Calculated properties

According to HSE06, Ca10N4SeS3 (space group P1) has an a-axis length of 6.958 Å, a b-axis lattice constant of 6.998 Å, a c-axis lattice parameter of 8.871 Å, a volumetric mass density of 2.779 g/cm³ and an average nearest-neighbor distance ⟨dNN⟩ of 2.481 Å.
At the SCAN level, the Ta-W compound TaW7 (space group C2/m) (+1.6% axial strain in the [100] direction) shows a mean density of states in a window of roughly ±0.2 eV centred on EF of 0.375 states/eV per atom.
At the vdW-DF-cx level, the Sc-Co-In compound Sc5Co4In (space group P4/mmm) shows a largest local magnetic moment (spin contribution) of 0.523 μ_B.
According to optB88-vdW, CO2 (space group Pa-3) has a compression modulus of 18 GPa. In the lab, it shows a bulk modulus of 6.1 GPa (I).